Compound; Space group; Method; Unit cell dimension a [Å]; Lattice parameter b [Å]; Lattice parameter c [Å]; Density [g/cm³]; Average nearest-neighbor distance ⟨dNN⟩ [Å]
Nb3VO8; Cmmm, no. 65; r2SCAN; 6.707; 6.769; 6.070; 5.516; 2.000